Relaxed structures from a DFT study of a neutral In atom on Si's site in clean Si(001)-2×1, strained by +1.5% in its plane

They can include metastable forms and reference structures, such as a clean host or a free molecule. Learned potentials proposed many of the starting structures, and made any amorphous part.

A slab (H32InSi223, net moment 1 μB), relaxed in r2SCAN+rVV10 with the first 64 atoms held:
256
Lattice="15.6054 0 0 0 15.6054 0 0 0 32.5" pbc="T T F"
H 1.144 1.951 6
H 2.758 1.951 6
H 5.045 1.951 6
H 6.659 1.951 6
H 8.946 1.951 6
H 10.56 1.951 6
H 12.848 1.951 6
H 14.462 1.951 6
H 1.144 5.852 6
H 2.758 5.852 6
H 5.045 5.852 6
H 6.659 5.852 6
H 8.946 5.852 6
H 10.56 5.852 6
H 12.848 5.852 6
H 14.462 5.852 6
H 1.144 9.753 6
H 2.758 9.753 6
H 5.045 9.753 6
H 6.659 9.753 6
H 8.946 9.753 6
H 10.56 9.753 6
H 12.848 9.753 6
H 14.462 9.753 6
H 1.144 13.655 6
H 2.758 13.655 6
H 5.045 13.655 6
H 6.659 13.655 6
H 8.946 13.655 6
H 10.56 13.655 6
H 12.848 13.655 6
H 14.462 13.655 6
Si 0 1.951 6.955
Si 3.901 1.951 6.955
Si 7.803 1.951 6.955
Si 11.704 1.951 6.955
Si 0 5.852 6.955
Si 3.901 5.852 6.955
Si 7.803 5.852 6.955
Si 11.704 5.852 6.955
Si 0 9.753 6.955
Si 3.901 9.753 6.955
Si 7.803 9.753 6.955
Si 11.704 9.753 6.955
Si 0 13.655 6.955
Si 3.901 13.655 6.955
Si 7.803 13.655 6.955
Si 11.704 13.655 6.955
Si 0 0 8.3
Si 3.901 0 8.3
Si 7.803 0 8.3
Si 11.704 0 8.3
Si 0 3.901 8.3
Si 3.901 3.901 8.3
Si 7.803 3.901 8.3
Si 11.704 3.901 8.3
Si 0 7.803 8.3
Si 3.901 7.803 8.3
Si 7.803 7.803 8.3
Si 11.704 7.803 8.3
Si 0 11.704 8.3
Si 3.901 11.704 8.3
Si 7.803 11.704 8.3
Si 11.704 11.704 8.3
Si 1.951 0.002 9.637
Si 5.852 0 9.647
Si 9.754 0.001 9.638
Si 13.655 0 9.647
Si 1.95 3.902 9.638
Si 5.852 3.902 9.646
Si 9.753 3.902 9.639
Si 13.654 3.902 9.646
Si 1.951 7.802 9.638
Si 5.852 7.802 9.647
Si 9.754 7.802 9.639
Si 13.655 7.802 9.647
Si 1.95 11.703 9.638
Si 5.852 11.704 9.647
Si 9.753 11.704 9.639
Si 13.655 11.704 9.647
Si 1.951 1.952 10.978
Si 5.852 1.951 10.993
Si 9.753 1.951 10.979
Si 13.654 1.951 10.993
Si 1.951 5.851 10.979
Si 5.852 5.852 10.994
Si 9.753 5.852 10.979
Si 13.654 5.852 10.994
Si 1.95 9.752 10.978
Si 5.852 9.753 10.993
Si 9.753 9.753 10.979
Si 13.655 9.753 10.993
Si 1.951 13.657 10.974
Si 5.852 13.655 10.993
Si 9.753 13.655 10.978
Si 13.654 13.655 10.993
Si 0.009 1.952 12.328
Si 3.893 1.953 12.329
Si 7.811 1.951 12.33
Si 11.695 1.952 12.33
Si 0.009 5.851 12.329
Si 3.892 5.851 12.329
Si 7.812 5.851 12.331
Si 11.695 5.851 12.331
Si 0.008 9.751 12.33
Si 3.892 9.751 12.329
Si 7.811 9.751 12.33
Si 11.696 9.753 12.33
Si 0.012 13.658 12.325
Si 3.89 13.655 12.326
Si 7.813 13.655 12.329
Si 11.694 13.656 12.329
Si 0.009 0.002 13.671
Si 3.883 0 13.669
Si 7.812 0.001 13.674
Si 11.686 0.002 13.673
Si 0.015 3.9 13.674
Si 3.893 3.902 13.675
Si 7.819 3.901 13.675
Si 11.694 3.902 13.676
Si 0.009 7.799 13.675
Si 3.887 7.801 13.674
Si 7.812 7.801 13.676
Si 11.687 7.802 13.674
Si 0.021 11.707 13.666
Si 3.889 11.704 13.669
Si 7.82 11.703 13.671
Si 11.695 11.705 13.672
Si 1.946 0.001 15.043
Si 5.844 -0.002 14.985
Si 9.749 0.004 15.047
Si 13.649 0.005 14.986
Si 1.953 3.899 15.045
Si 5.858 3.902 14.991
Si 9.757 3.901 15.049
Si 13.659 3.901 14.993
Si 1.948 7.799 15.045
Si 5.848 7.8 14.992
Si 9.75 7.802 15.048
Si 13.649 7.8 14.991
Si 1.955 11.7 15.044
Si 5.853 11.705 14.98
Si 9.758 11.702 15.045
Si 13.667 11.713 14.978
Si 5.848 1.947 16.317
Si 13.649 1.951 16.326
Si 5.858 5.849 16.329
Si 13.649 5.85 16.329
Si 5.85 9.758 16.314
Si 13.667 9.764 16.303
Si 5.847 13.652 16.314
Si 13.657 13.661 16.315
Si 1.948 1.949 16.402
Si 9.751 1.954 16.41
Si 1.951 5.848 16.401
Si 9.753 5.851 16.406
Si 1.953 9.747 16.403
Si 9.756 9.752 16.404
Si 1.95 13.654 16.395
Si 9.753 13.656 16.397
Si 3.943 1.944 17.704
Si 15.559 1.947 17.705
Si 7.751 1.951 17.706
Si 11.743 1.958 17.718
Si 3.944 5.842 17.705
Si 11.74 5.849 17.717
Si 7.768 5.852 17.718
Si 15.563 5.851 17.705
Si 3.948 9.746 17.704
Si 7.753 9.754 17.699
Si 11.768 9.767 17.685
Si 15.563 9.75 17.702
Si 3.94 13.649 17.699
Si 7.756 13.653 17.694
Si 11.749 13.664 17.696
Si 15.565 13.658 17.7
Si 15.516 3.9 19.045
Si 3.997 7.79 19.045
Si 11.81 7.822 19.023
Si 3.936 11.699 19.044
Si 7.724 11.706 19.04
Si 11.75 11.714 19.035
Si 15.527 11.705 19.038
Si 3.98 15.598 19.044
Si 7.753 15.598 19.042
Si 11.774 0.001 19.053
Si 3.937 3.892 19.054
Si 7.715 3.899 19.058
Si 11.721 3.905 19.079
Si 7.778 7.812 19.052
Si 15.573 7.799 19.053
Si 15.565 15.603 19.053
Si 9.818 7.931 20.204
Si 9.736 11.754 20.248
Si 9.699 3.814 20.282
Si 1.914 3.889 20.258
Si 1.991 7.805 20.257
Si 1.919 11.701 20.261
Si 1.98 15.602 20.265
Si 9.76 15.582 20.262
Si 5.82 3.888 20.529
Si 13.626 3.891 20.524
Si 5.889 7.785 20.525
Si 13.682 7.795 20.522
Si 5.824 11.7 20.503
Si 13.633 11.711 20.502
Si 5.873 15.593 20.512
Si 13.675 15.6 20.516
Si 9.751 9.825 21.531
Si 1.944 1.945 21.583
Si 9.739 1.89 21.576
Si 1.955 5.847 21.553
Si 1.958 9.751 21.578
Si 1.948 13.65 21.576
Si 9.746 13.661 21.587
In 9.772 5.933 21.776
Si 5.847 1.931 21.911
Si 13.648 1.943 21.909
Si 5.789 5.833 21.938
Si 13.731 5.836 21.927
Si 5.847 9.746 21.887
Si 13.679 9.758 21.887
Si 5.85 13.642 21.905
Si 13.651 13.649 21.909
Si 7.94 9.791 23.043
Si 3.775 1.837 23.123
Si 11.559 1.865 23.085
Si 0.114 2.045 23.124
Si 7.917 1.992 23.128
Si 0.178 5.738 23.11
Si 3.732 5.947 23.112
Si 3.788 9.649 23.119
Si 11.595 9.711 23.063
Si 0.131 9.857 23.121
Si 0.121 13.548 23.117
Si 7.916 13.505 23.123
Si 3.777 13.749 23.114
Si 11.577 13.767 23.123
Si 7.633 5.676 23.436
Si 11.922 5.831 23.473
Si 1.013 7.806 23.846
Si 2.903 11.698 23.846
Si 10.674 11.719 23.842
Si 0.998 15.599 23.849
Si 8.802 15.555 23.846
Si 2.888 3.884 23.853
Si 10.768 3.923 23.921
Si 8.572 7.684 23.918
Si 10.905 7.771 24.232
Si 11.027 0.017 24.534
Si 0.668 3.89 24.54
Si 3.233 7.801 24.531
Si 8.451 11.628 24.515
Si 0.677 11.704 24.535
Si 3.224 15.594 24.533
Si 8.484 3.804 24.593

A slab (H32InSi223, net moment 1 μB), relaxed in r2SCAN+rVV10 with the first 64 atoms held:
256
Lattice="15.6054 0 0 0 15.6054 0 0 0 32.5" pbc="T T F"
H 1.144 1.951 6
H 2.758 1.951 6
H 5.045 1.951 6
H 6.659 1.951 6
H 8.946 1.951 6
H 10.56 1.951 6
H 12.848 1.951 6
H 14.462 1.951 6
H 1.144 5.852 6
H 2.758 5.852 6
H 5.045 5.852 6
H 6.659 5.852 6
H 8.946 5.852 6
H 10.56 5.852 6
H 12.848 5.852 6
H 14.462 5.852 6
H 1.144 9.753 6
H 2.758 9.753 6
H 5.045 9.753 6
H 6.659 9.753 6
H 8.946 9.753 6
H 10.56 9.753 6
H 12.848 9.753 6
H 14.462 9.753 6
H 1.144 13.655 6
H 2.758 13.655 6
H 5.045 13.655 6
H 6.659 13.655 6
H 8.946 13.655 6
H 10.56 13.655 6
H 12.848 13.655 6
H 14.462 13.655 6
Si 0 1.951 6.955
Si 3.901 1.951 6.955
Si 7.803 1.951 6.955
Si 11.704 1.951 6.955
Si 0 5.852 6.955
Si 3.901 5.852 6.955
Si 7.803 5.852 6.955
Si 11.704 5.852 6.955
Si 0 9.753 6.955
Si 3.901 9.753 6.955
Si 7.803 9.753 6.955
Si 11.704 9.753 6.955
Si 0 13.655 6.955
Si 3.901 13.655 6.955
Si 7.803 13.655 6.955
Si 11.704 13.655 6.955
Si 0 0 8.3
Si 3.901 0 8.3
Si 7.803 0 8.3
Si 11.704 0 8.3
Si 0 3.901 8.3
Si 3.901 3.901 8.3
Si 7.803 3.901 8.3
Si 11.704 3.901 8.3
Si 0 7.803 8.3
Si 3.901 7.803 8.3
Si 7.803 7.803 8.3
Si 11.704 7.803 8.3
Si 0 11.704 8.3
Si 3.901 11.704 8.3
Si 7.803 11.704 8.3
Si 11.704 11.704 8.3
Si 1.95 0.002 9.637
Si 5.852 0 9.647
Si 9.753 0.001 9.638
Si 13.655 0 9.647
Si 1.951 3.902 9.638
Si 5.852 3.901 9.646
Si 9.754 3.902 9.639
Si 13.655 3.901 9.646
Si 1.951 7.802 9.638
Si 5.852 7.802 9.647
Si 9.753 7.802 9.639
Si 13.655 7.802 9.647
Si 1.951 11.703 9.638
Si 5.852 11.704 9.647
Si 9.754 11.704 9.639
Si 13.655 11.704 9.647
Si 1.95 1.952 10.978
Si 5.852 1.951 10.993
Si 9.753 1.951 10.979
Si 13.654 1.951 10.993
Si 1.951 5.851 10.979
Si 5.852 5.851 10.994
Si 9.753 5.852 10.979
Si 13.654 5.851 10.994
Si 1.951 9.752 10.978
Si 5.852 9.753 10.993
Si 9.753 9.753 10.979
Si 13.654 9.753 10.993
Si 1.95 13.657 10.974
Si 5.852 13.655 10.993
Si 9.753 13.655 10.978
Si 13.654 13.655 10.993
Si 0.008 1.952 12.329
Si 3.893 1.952 12.328
Si 7.812 1.952 12.33
Si 11.695 1.951 12.33
Si 0.009 5.851 12.329
Si 3.893 5.851 12.329
Si 7.812 5.851 12.331
Si 11.695 5.852 12.331
Si 0.009 9.751 12.329
Si 3.893 9.752 12.33
Si 7.811 9.753 12.33
Si 11.695 9.752 12.33
Si 0.011 13.655 12.326
Si 3.89 13.658 12.325
Si 7.812 13.655 12.329
Si 11.694 13.656 12.329
Si 0.018 0 13.669
Si 3.892 0.003 13.671
Si 7.82 0.001 13.673
Si 11.694 0.001 13.674
Si 0.009 3.901 13.675
Si 3.887 3.901 13.674
Si 7.812 3.901 13.676
Si 11.687 3.901 13.675
Si 0.015 7.8 13.674
Si 3.893 7.8 13.675
Si 7.819 7.801 13.674
Si 11.694 7.802 13.676
Si 0.012 11.704 13.668
Si 3.88 11.708 13.665
Si 7.812 11.704 13.673
Si 11.687 11.704 13.671
Si 1.955 0 15.042
Si 5.857 0.005 14.986
Si 9.758 0.004 15.048
Si 13.662 -0.001 14.985
Si 1.948 3.898 15.045
Si 5.848 3.901 14.993
Si 9.75 3.901 15.049
Si 13.649 3.902 14.991
Si 1.954 7.798 15.045
Si 5.858 7.801 14.991
Si 9.757 7.801 15.048
Si 13.659 7.8 14.992
Si 1.947 11.7 15.044
Si 5.84 11.714 14.978
Si 9.749 11.702 15.045
Si 13.654 11.705 14.98
Si 13.658 1.948 16.317
Si 5.857 1.951 16.325
Si 5.857 5.85 16.328
Si 13.649 5.85 16.329
Si 5.84 9.765 16.303
Si 13.657 9.759 16.313
Si 5.849 13.661 16.316
Si 13.659 13.652 16.314
Si 1.952 1.949 16.402
Si 9.756 1.954 16.41
Si 1.95 5.848 16.401
Si 9.753 5.851 16.406
Si 1.948 9.747 16.402
Si 9.751 9.751 16.404
Si 1.951 13.654 16.395
Si 9.754 13.655 16.398
Si 3.947 1.946 17.705
Si 11.755 1.95 17.707
Si 15.563 1.944 17.704
Si 7.763 1.958 17.718
Si 3.943 5.849 17.705
Si 7.766 5.85 17.716
Si 15.563 5.842 17.705
Si 11.739 5.852 17.718
Si 3.944 9.749 17.702
Si 15.559 9.746 17.704
Si 7.739 9.767 17.685
Si 11.755 9.753 17.698
Si 15.567 13.649 17.7
Si 3.941 13.657 17.7
Si 7.758 13.664 17.697
Si 11.751 13.652 17.695
Si 3.99 3.898 19.045
Si 7.697 7.822 19.022
Si 15.51 7.79 19.046
Si 3.98 11.704 19.037
Si 7.758 11.714 19.036
Si 11.783 11.705 19.04
Si 15.571 11.699 19.045
Si 11.754 15.598 19.043
Si 15.527 15.597 19.044
Si 7.732 0.002 19.053
Si 7.785 3.905 19.078
Si 11.792 3.898 19.059
Si 15.57 3.891 19.053
Si 3.935 7.798 19.052
Si 11.73 7.812 19.05
Si 3.941 15.603 19.053
Si 9.69 7.936 20.201
Si 9.772 11.759 20.249
Si 9.806 3.82 20.282
Si 1.986 3.888 20.258
Si 1.911 7.804 20.256
Si 1.983 11.701 20.261
Si 1.92 15.602 20.266
Si 9.746 15.588 20.262
Si 5.881 3.89 20.523
Si 13.687 3.887 20.53
Si 5.825 7.793 20.522
Si 13.617 7.783 20.526
Si 5.874 11.71 20.501
Si 13.683 11.699 20.504
Si 5.832 15.599 20.516
Si 13.634 15.592 20.513
Si 9.757 9.828 21.531
Si 1.955 1.946 21.585
Si 9.768 1.896 21.578
Si 1.946 5.847 21.551
Si 1.946 9.75 21.577
Si 1.953 13.65 21.577
Si 9.762 13.667 21.588
In 9.741 5.941 21.773
Si 5.859 1.942 21.91
Si 13.658 1.931 21.913
Si 5.776 5.833 21.927
Si 13.717 5.831 21.939
Si 13.661 9.744 21.887
Si 5.827 9.756 21.886
Si 5.856 13.648 21.908
Si 13.657 13.641 21.905
Si 11.569 9.785 23.042
Si 0.124 1.835 23.127
Si 7.947 1.863 23.087
Si 3.787 2.046 23.122
Si 11.588 1.992 23.13
Si 3.723 5.737 23.109
Si 0.17 5.945 23.11
Si 0.116 9.645 23.117
Si 7.911 9.706 23.061
Si 3.771 9.856 23.121
Si 3.781 13.547 23.117
Si 11.592 13.505 23.125
Si 0.124 13.746 23.115
Si 7.929 13.76 23.122
Si 11.872 5.661 23.435
Si 7.586 5.818 23.471
Si 2.888 7.805 23.846
Si 1 11.695 23.846
Si 8.831 11.711 23.842
Si 2.905 15.599 23.848
Si 10.708 15.553 23.848
Si 1.014 3.881 23.854
Si 8.747 3.915 23.923
Si 10.938 7.675 23.915
Si 8.606 7.76 24.214
Si 8.482 0.011 24.528
Si 3.234 3.89 24.541
Si 0.669 7.798 24.531
Si 11.052 11.624 24.509
Si 3.225 11.703 24.536
Si 0.68 15.591 24.533
Si 11.029 3.796 24.613

A slab (H32InSi223, net moment 1 μB), relaxed in r2SCAN+rVV10 with the first 64 atoms held:
256
Lattice="15.6054 0 0 0 15.6054 0 0 0 32.5" pbc="T T F"
H 1.144 1.951 6
H 2.758 1.951 6
H 5.045 1.951 6
H 6.659 1.951 6
H 8.946 1.951 6
H 10.56 1.951 6
H 12.848 1.951 6
H 14.462 1.951 6
H 1.144 5.852 6
H 2.758 5.852 6
H 5.045 5.852 6
H 6.659 5.852 6
H 8.946 5.852 6
H 10.56 5.852 6
H 12.848 5.852 6
H 14.462 5.852 6
H 1.144 9.753 6
H 2.758 9.753 6
H 5.045 9.753 6
H 6.659 9.753 6
H 8.946 9.753 6
H 10.56 9.753 6
H 12.848 9.753 6
H 14.462 9.753 6
H 1.144 13.655 6
H 2.758 13.655 6
H 5.045 13.655 6
H 6.659 13.655 6
H 8.946 13.655 6
H 10.56 13.655 6
H 12.848 13.655 6
H 14.462 13.655 6
Si 0 1.951 6.955
Si 3.901 1.951 6.955
Si 7.803 1.951 6.955
Si 11.704 1.951 6.955
Si 0 5.852 6.955
Si 3.901 5.852 6.955
Si 7.803 5.852 6.955
Si 11.704 5.852 6.955
Si 0 9.753 6.955
Si 3.901 9.753 6.955
Si 7.803 9.753 6.955
Si 11.704 9.753 6.955
Si 0 13.655 6.955
Si 3.901 13.655 6.955
Si 7.803 13.655 6.955
Si 11.704 13.655 6.955
Si 0 0 8.3
Si 3.901 0 8.3
Si 7.803 0 8.3
Si 11.704 0 8.3
Si 0 3.901 8.3
Si 3.901 3.901 8.3
Si 7.803 3.901 8.3
Si 11.704 3.901 8.3
Si 0 7.803 8.3
Si 3.901 7.803 8.3
Si 7.803 7.803 8.3
Si 11.704 7.803 8.3
Si 0 11.704 8.3
Si 3.901 11.704 8.3
Si 7.803 11.704 8.3
Si 11.704 11.704 8.3
Si 1.951 0 9.639
Si 5.852 0 9.646
Si 9.753 0 9.639
Si 13.655 0 9.639
Si 1.95 3.901 9.64
Si 5.852 3.901 9.647
Si 9.753 3.901 9.639
Si 13.654 3.901 9.646
Si 1.951 7.803 9.64
Si 5.852 7.803 9.647
Si 9.754 7.803 9.64
Si 13.655 7.803 9.645
Si 1.95 11.704 9.64
Si 5.852 11.704 9.647
Si 9.753 11.704 9.64
Si 13.654 11.705 9.646
Si 1.951 1.949 10.981
Si 5.852 1.95 10.992
Si 9.752 1.95 10.98
Si 13.654 1.946 10.986
Si 1.951 5.852 10.981
Si 5.852 5.852 10.994
Si 9.753 5.852 10.98
Si 13.654 5.852 10.991
Si 1.951 9.753 10.981
Si 5.852 9.753 10.994
Si 9.753 9.754 10.98
Si 13.654 9.753 10.991
Si 1.952 13.656 10.981
Si 5.853 13.656 10.992
Si 9.752 13.656 10.98
Si 13.655 13.66 10.986
Si 0.003 1.945 12.325
Si 7.81 1.949 12.331
Si 11.699 1.946 12.323
Si 3.896 1.95 12.331
Si 0.006 5.852 12.329
Si 3.894 5.852 12.332
Si 7.811 5.852 12.332
Si 11.696 5.852 12.329
Si 0.006 9.753 12.329
Si 3.894 9.754 12.332
Si 7.811 9.752 12.332
Si 11.697 9.754 12.329
Si 0.004 13.66 12.325
Si 3.896 13.656 12.331
Si 7.81 13.655 12.331
Si 11.699 13.66 12.323
Si 0.007 0 13.678
Si 3.89 0 13.678
Si 7.809 0 13.678
Si 11.686 0 13.675
Si 0.009 3.894 13.664
Si 3.895 3.9 13.675
Si 7.817 3.9 13.674
Si 11.702 3.894 13.664
Si 0.007 7.802 13.676
Si 3.887 7.803 13.676
Si 7.81 7.802 13.678
Si 11.687 7.803 13.673
Si 0.009 11.711 13.663
Si 3.895 11.706 13.675
Si 7.817 11.705 13.674
Si 11.702 11.713 13.664
Si 1.949 0 15.045
Si 5.85 0 15.003
Si 13.645 0 14.996
Si 1.945 3.891 15.028
Si 5.858 3.905 14.998
Si 9.768 3.891 15.028
Si 13.659 3.901 14.99
Si 1.946 7.803 15.044
Si 5.847 7.803 14.998
Si 9.751 7.803 15.045
Si 13.647 7.803 14.994
Si 1.945 11.714 15.028
Si 5.858 11.7 14.998
Si 9.768 11.715 15.028
Si 13.659 11.704 14.99
Si 9.747 0 15.05
Si 5.853 1.955 16.334
Si 13.652 1.954 16.328
Si 5.851 5.854 16.334
Si 13.654 5.851 16.328
Si 5.851 9.751 16.334
Si 13.654 9.754 16.328
Si 5.853 13.65 16.334
Si 13.652 13.652 16.327
Si 1.955 1.951 16.398
Si 9.747 1.954 16.403
Si 1.942 5.834 16.379
Si 9.763 5.832 16.379
Si 1.942 9.771 16.379
Si 9.763 9.773 16.379
Si 1.955 13.654 16.398
Si 9.747 13.652 16.403
Si 3.942 1.955 17.716
Si 7.762 1.958 17.724
Si 11.737 1.956 17.709
Si 15.569 1.951 17.7
Si 3.915 5.846 17.688
Si 7.789 5.846 17.685
Si 11.741 5.853 17.708
Si 15.568 5.855 17.704
Si 3.915 9.759 17.688
Si 7.79 9.76 17.684
Si 11.741 9.752 17.707
Si 15.569 9.751 17.704
Si 3.942 13.649 17.716
Si 7.762 13.648 17.724
Si 11.737 13.649 17.708
Si 15.57 13.655 17.7
Si 11.78 0 19.042
Si 15.579 0 19.043
Si 15.533 3.902 19.04
Si 3.89 7.802 18.982
Si 7.874 7.803 18.974
Si 15.532 11.704 19.04
Si 3.984 0 19.055
Si 7.759 0 19.066
Si 3.935 3.908 19.061
Si 7.711 3.917 19.067
Si 11.733 3.909 19.061
Si 11.806 7.803 19.059
Si 15.571 7.803 19.061
Si 3.935 11.697 19.061
Si 7.71 11.689 19.067
Si 11.732 11.697 19.061
Si 1.983 0 20.275
Si 9.784 -0.001 20.27
Si 1.919 3.903 20.275
Si 9.714 3.901 20.289
Si 1.968 7.802 20.275
Si 9.81 7.803 20.259
Si 1.919 11.702 20.275
Si 9.713 11.704 20.288
Si 5.872 0 20.539
Si 13.685 0 20.491
Si 5.814 3.87 20.549
Si 13.636 3.892 20.5
Si 13.692 7.803 20.504
Si 5.814 11.735 20.548
Si 13.635 11.713 20.5
In 5.897 7.803 20.588
Si 9.755 1.947 21.595
Si 1.941 1.952 21.586
Si 1.968 5.848 21.599
Si 9.727 5.87 21.608
Si 9.726 9.735 21.607
Si 1.968 9.756 21.599
Si 1.942 13.653 21.585
Si 9.755 13.657 21.596
Si 5.834 1.933 21.924
Si 13.663 1.94 21.887
Si 13.701 5.846 21.883
Si 13.701 9.76 21.883
Si 5.835 13.672 21.924
Si 13.663 13.665 21.886
Si 5.821 5.699 22.05
Si 5.822 9.906 22.05
Si 11.606 1.821 23.11
Si 3.753 1.857 23.144
Si 0.107 2.047 23.118
Si 7.92 2.037 23.137
Si 0.138 5.736 23.134
Si 11.637 5.862 23.088
Si 11.636 9.745 23.087
Si 0.137 9.869 23.134
Si 0.107 13.56 23.117
Si 7.92 13.567 23.137
Si 3.754 13.749 23.143
Si 11.607 13.784 23.111
Si 7.895 5.683 23.185
Si 3.758 5.899 23.202
Si 3.758 9.708 23.202
Si 7.896 9.926 23.187
Si 0.985 0.001 23.855
Si 8.828 -0.001 23.851
Si 10.74 3.844 23.877
Si 2.828 3.878 23.927
Si 0.989 7.803 23.872
Si 8.61 7.804 23.876
Si 2.828 11.728 23.925
Si 10.738 11.762 23.879
Si 10.903 7.803 24.179
Si 3.205 0 24.544
Si 3.208 7.803 24.547
Si 11.056 0 24.555
Si 0.593 3.876 24.57
Si 8.533 3.857 24.564
Si 0.593 11.73 24.567
Si 8.531 11.75 24.572
